Task: estimate the DFT (r2SCAN) result for Ba2O6SeZn (space group Fm-3m) (+2.4% biaxial strain in the (001) plane, other dimensions held).
Answer: mean distance to the nearest neighbour 2.079 Å, shortest distance from Ba to its first shell of neighbours 2.861 Å and longest distance from Ba to its first shell of neighbours 2.889 Å

Task: estimate the DFT (r2SCAN) result for Ga3AlPAs3 (space group R3m) (-1.2% biaxial strain in the (11-20) plane).
Answer: volume 21.8 Å³/atom

Task: estimate the DFT (PBEsol) result for platinum nickel silicide (PtNi2Si4) (space group R-3m) (at 3 GPa).
Answer: volume 13.3 Å³/atom

Task: estimate the DFT (PBEsol) result for GeMgSe2 (space group P-3m1).
Answer: lattice constant a 3.900 Å, lattice constant c 6.523 Å, density 4.925 g/cm³ and mean distance to the nearest neighbour 2.762 Å